Computed values

Ta2WN3, (10-10) film, about 9 Å thick (on the ordered crystal's own axes), with As for the outermost N by GGA-PBEsol -> work function φ 4.70 eV
ordered CuIn0.5Al1.5 (110) surface (Fmm2), 4.3 Å thick by GGA-PBE -> work function φ 4.24 eV